H_i in a-In-Si-Zn-O (In:Si:Zn = 3:1:2), mean across samples
functional: HSE06
remark: a learned potential made the glass; not checked against measurements; the RPA puts such levels lower in energy
(+1/-1) transition level below the conduction band minimum (most stable site for each charge state, hydride only for charge -1): -0.73 eV

self-trapped holes (a peroxide at charge +2) in amorphous InGaZnO4 (cooled at 3 K/ps), on atoms within a few Å of an O site at the top of the valence band, originally bonded to Ga at 1.86 Å, Zn at 2.01 Å, Ga at 2.08 Å, Zn at 2.16 Å
functional: HSE06 (relaxed in HSE06)
remark: a learned potential made the glass; not checked against measurements, and a related check on crystals missed; one site in one model
Ec − ε(2+/0): 1.55 eV
ε(2+/0) − Ev: 1.06 eV

3R-MoS₂ (space group #160), silicon on the sulfur site (Si_S), lattice site of multiplicity 3 and Wyckoff letter a, bonded to 3 Mo, bond lengths averaging 2.40 Å
functional: HSE06
remark: a lower state may be missing; a charge may not be stable
Ec − ε(-/2-): 0.27 eV

H at an O vacancy site in amorphous Sn Zn oxide with Sn and Zn in the atomic ratio 1:1, mean value over the sites
functional: r2SCAN
remark: a learned potential made the glass; not checked against measurements; the RPA puts such levels lower in energy; some of its traps are shallow in r2SCAN, and may ionise in a larger cell
Ec − ε(+/-): -0.70 eV
energy separation EC − ET for the +1/-1 transition, each charge state having made any downhill hop: -0.92 eV

interstitial O₂ in amorphous Ga-Zn-O (Ga:Zn = 5:1), at the edge of a void, where it stays an S = 1 O₂ molecule at net charge 0, neither O attached to a metal atom
functional: HSE06 (relaxed in HSE06)
remark: a learned potential made the glass; not checked against measurements, and a related check on crystals missed; one site in one model
Ec − ε(0/2-): 1.06 eV
Ec − ε(0/-): 1.23 eV
Ec − ε(-/2-): 0.88 eV

O interstitial in an amorphous Ga-Zn mixed oxide (Ga:Zn = 2:1 by moles of metal), at a site where it rests at charge 0 as a peroxide ion, with O bonded to Ga at 1.89 Å, Ga at 2.00 Å, Zn at 2.45 Å, and O bonded to Zn at 1.97 Å, Ga at 2.07 Å
functional: HSE06 (relaxed in HSE06)
remark: a learned potential made the glass; not checked against measurements, and a related check on crystals missed; one site in one model
Ec − ε(0/-): 1.11 eV

2H-WS₂ (space group #194), rhenium on the tungsten site (Re_W)
functional: HSE06
remark: spin-orbit coupling matters here, and is left out; less sure for a partly filled d or f shell
Ec − ε(0/-): 0.19 eV

amorphous indium zinc oxide (1:2 In:Zn) with one O replaced by F, O site originally coordinated by three Zn at 1.92, 1.99 and 2.08 Å and one In at 2.10 Å
functional: DD-PBE0
remark: a learned potential made the glass; not checked against measurements; one site in one model; one of its charges may have a lower form
Ec − ε(+/-): -0.81 eV